- SrLi2GeSe4 (I-42m, #121), pressure: 1 GPa: CHGNet 0.3.0 (machine-learned potential) volume 23.5 Å³ per atom